Simulation summary

WC run on W-Co-Al compound WCo2Al in P4/mmm, (110) surface, thickness t = 3.8 Å finished: density of states within about 0.2 eV of the Fermi level = 0.979 states/eV per atom
HSEsol run on molybdenum ruthenium cobalt silicide (Mo3RuCo2Si3) in P3m1, (11-20) surface, thickness t = 5.9 Å finished: density of states within about 0.2 eV of the Fermi level = 0.423 states/eV per atom
HSE06 hybrid DFT run on Zr3SiO in Cmcm finished: density of states within about 0.2 eV of the Fermi level = 0.269 states/eV per atom
GGA-PBEsol run on RuCeAsO in P4/nmm, (101) surface, thickness t = 7.2 Å (remark: doubtful) finished: density of states within about 0.2 eV of the Fermi level = 1.744 states/eV per atom